diffusion of the interstitial H along the coincidence interface of NiAl(110) with two sheets of graphene, matched at 9:20 surface cells, rotated by 30°, graphene strained by 0.8% and -1.2% by r²SCAN+rVV10 (remark: the same calculation in r2SCAN missed its lab check; an idealized interface) => ΔEm ([001]) 0.28 eV, ΔEm ([11̄0]) 0.87 eV, minimum migration barrier over directions, relative to the bulk value -0.29 eV, migration barrier in the easiest direction minus the bulk's, plus the segregation energy -1.50 eV